- Pd3In2As in Cmc21, (100) surface, 5.8 Å film: r2SCAN (remark: doubtful: it includes the strain energy of another functional's geometry) specific surface energy 1.0 J/m^2
- rhombohedral Ni2Se3 in R-3c, (10-11) facet, 10.0 Å film: HSE06 (remark: doubtful: it includes the strain energy of another functional's geometry) specific surface energy 0.5 J/m^2
- Ti2NbRh3 in P4/mmm, (110) surface, 8.2 Å film: rMS-RPBEl (remark: doubtful: it includes the strain energy of another functional's geometry) specific surface energy 2.1 J/m^2
- tetragonal Zr4AuGa in P4/mcc, (101) facet, 4.2 Å film: r²SCAN+SOC (remark: doubtful: it includes the strain energy of another functional's geometry) specific surface energy 1.7 J/m^2
- BiNbO4 in C2/c, (010) surface, 11.2 Å film: PBEsol specific surface energy 0.9 J/m^2
- orthorhombic CoPt3 in Pmmm, (110) facet, 4.4 Å film: LDA (remark: doubtful: it includes the strain energy of another functional's geometry) specific surface energy 2.2 J/m^2
- orthorhombic SrScAgSeTe2 in Cmcm, (110) facet, 8.1 Å film: vdW-DF3-opt2 (remark: doubtful: it includes the strain energy of another functional's geometry) specific surface energy 0.6 J/m^2
- EuFeO3 in Pnma, (100) surface, 8.0 Å film: HSE06 (remark: not the ground state; doubtful: it includes the strain energy of another functional's geometry) specific surface energy 0.8 J/m^2
- orthorhombic PtNiCu3 in Imm2, (110) facet, 6.3 Å film: r2SCAN specific surface energy 1.6 J/m^2
- trigonal Mg2Ir3Sb in P-3m1, (10-10) facet, 7.7 Å film: r2SCAN specific surface energy 1.7 J/m^2
- orthorhombic CaRuGa2 in Pnma, (100) facet, 11.0 Å film: r2SCAN specific surface energy 1.4 J/m^2
- tetragonal NaH3ZnO3 in P42bc, (100) facet, 10.7 Å film: PBEsol specific surface energy 0.5 J/m^2
- cubic MgPtCuIn in F-43m, (110) facet, 6.7 Å film: r²SCAN+SOC specific surface energy 1.1 J/m^2
- MgLaCuZn in F-43m, (110) surface, 7.3 Å film: r²SCAN+D4+SOC specific surface energy 1.1 J/m^2
- Hf5Ru4Ni in P4/mmm, (110) surface, 9.0 Å film: r²SCAN+rVV10 (remark: doubtful: it includes the strain energy of another functional's geometry) specific surface energy 2.6 J/m^2
- hexagonal Y3RhAl3Sn2 in P-62m, (10-10) facet, 6.2 Å film: r²SCAN+SOC (remark: doubtful: it includes the strain energy of another functional's geometry) specific surface energy 1.1 J/m^2
- rhombohedral Cd2Hg3S2Te3 in R3m, (11-20) facet, 6.6 Å film: HISS (remark: doubtful: it includes the strain energy of another functional's geometry) specific surface energy 0.2 J/m^2
- monoclinic HfTiNi2 in P21/m, (010) facet, 7.9 Å film: HISS (remark: doubtful: it includes the strain energy of another functional's geometry) specific surface energy 2.3 J/m^2
- In3Al2P4As in Imm2, (010) surface, 8.1 Å film: PET-MAD-S 1.6 (machine-learned potential) specific surface energy 0.8 J/m^2
- GaAs in P42/mnm, (100) surface, 17.3 Å film: HSE06 specific surface energy 0.4 J/m^2 [expt.: GaAs (zinc-blende, F-43m): surface energy 0.86 J/m² ((110) face)]
- monoclinic Nb2Mo3 in C2/m, (100) facet, 12.9 Å film: PET-OMat-S (machine-learned potential) specific surface energy 2.5 J/m^2
- hexagonal Mg3Y3PtPd2 in P-62m, (10-10) facet, 6.3 Å film: r2SCAN specific surface energy 1.2 J/m^2
- Zr2WGe2 in P4/mbm, (100) surface, 6.8 Å film: BLYP (remark: doubtful: it includes the strain energy of another functional's geometry) specific surface energy 1.5 J/m^2
- monoclinic AuNi3Sn3 in Cm, (010) facet, 8.0 Å film: PBEsol specific surface energy 1.3 J/m^2
- tetragonal Pt2CuGa in I4/mmm, (100) facet, 7.9 Å film: MS-PBEl (remark: doubtful: it includes the strain energy of another functional's geometry) specific surface energy 1.8 J/m^2
- trigonal CdZn2S2Te in P3m1, (11-20) facet, 4.1 Å film: WC (remark: doubtful: it includes the strain energy of another functional's geometry) specific surface energy 0.3 J/m^2
- tetragonal RhCoP in P4/nmm, (100) facet, 14.0 Å film: PBEsol specific surface energy 2.3 J/m^2
- monoclinic CdHg2Te3 in Cc, (010) facet, 13.8 Å film: Stillinger-Weber (force field) specific surface energy 0.5 J/m^2
- hexagonal SrCuAs in P63/mmc, (11-20) facet, 6.3 Å film: LDA (remark: doubtful: it includes the strain energy of another functional's geometry) specific surface energy 1.1 J/m^2
- monoclinic Sr2Pd2Zn3 in C2/m, (010) facet, 10.3 Å film: LDA (remark: doubtful: it includes the strain energy of another functional's geometry) specific surface energy 1.3 J/m^2
- cubic IrNiCuAl in F-43m, (110) facet, 4.1 Å film: BEEF-vdW (remark: doubtful: it includes the strain energy of another functional's geometry) specific surface energy 1.9 J/m^2
- InAlAsSb in R3m, (11-20) surface, 6.5 Å film: r²SCAN+SOC (remark: doubtful: it includes the strain energy of another functional's geometry) specific surface energy 0.6 J/m^2